First-principles data

* β-Si3N4(0001) with 6.0 OH/nm² and 6.0 NH/nm², reaction O-H* + SiMe2(NMe2)2 → O-SiMe2(NMe2)* + HNMe2 (SiMe2(NMe2)2 = bis(dimethylamino)dimethylsilane), lateral cell area 1.50 nm², under 10 Pa of gas: transition-state theory on ωB97M-V//r2SCAN+rVV10 (remark: r2SCAN+rVV10 missed its lab check on sticking probabilities; a lower path may exist; the slab has a lower form) log10 of the net rate per site in s⁻¹, ignoring competing reactions (150 °C) -1.0, log10 of the net rate per site in s⁻¹, ignoring competing reactions (250 °C) -1.4, log10 of the net rate per site in s⁻¹, ignoring competing reactions (350 °C) -1.6, log10 of the net rate per site in s⁻¹, ignoring competing reactions (450 °C) -1.7
* methylated amorphous SiO2 (a model of SiOCH), with 2.8 Si-CH3 and 1.4 OH per nm², reaction O-[C6H15Si]* + Ru(EtCp)2 → O-Ru(EtCp)* + [C6H15Si]EtCp (Ru(EtCp)2 = bis(ethylcyclopentadienyl)ruthenium) at a full inhibitor layer of (tert-butyl)(dimethylamino)dimethylsilane (bound by SiMe2(tBu)(NMe2) + H* → SiC6H15* + C2H7N; 0.7 per nm²), 1.45 nm² cell, gas at 10 Pa: transition-state theory on r2SCAN+rVV10 (remark: not checked against measurements; a structure isn't fully relaxed; from a constrained structure, not a true saddle; one patch of a glass that a learned potential made; the final products' energy is unknown; the slab may have a lower form; with estimated vibrations) log10 of the net rate per site in s⁻¹, ignoring competing reactions (150 °C) -32.5, log10 of the net rate per site in s⁻¹, ignoring competing reactions (250 °C) -26.5, log10 of the net rate per site in s⁻¹, ignoring competing reactions (350 °C) -22.4